Calculated properties

Q: What does MACE-MPA-0 (machine-learned potential) give for Ge2Si3 (space group R-3m)?
A: The volume per atom is 21 Å³ per atom.

Q: What does r2SCAN give for hexagonal Hf3CN2 (space group P6322, no. 182) ((0001) plane strained biaxially by +1.6%)?
A: The theoretical band-gap energy is 0.0 eV.

Q: What does PBE give for orthorhombic TiZrBa2O6 (space group Amm2, no. 38)?
A: The volume per atom is 14 Å³ per atom.

Task: estimate the PET-OMat-S (machine-learned potential) result for rhombohedral ordered Mg0.5Cd0.5Te (space group R3m, no. 160) ((0001) plane strained biaxially by -0.75%).
Answer: volume per atom 35 Å³ per atom